First-principles data

At the B3LYP-D4/C-PCM with 12 explicit outer waters level, [GaF₂(OH)(H₂O)₃](aq) (octahedral coordination, spin singlet) shows an average first-shell Ga–F distance of 1.915 angstrom, a Ga–O(H) bond length (avg.) of 1.912 angstrom, a mean Ga–O(H2O) bond length of 2.068 angstrom, a total number of HBs donated to the outer solvating waters of 6 and a number of H-bonds accepted from outer-shell waters of 7.